scheelite thorium germanate | DD-RSH-CAM with spin-orbit coupling | theoretical band gap 7.4 eV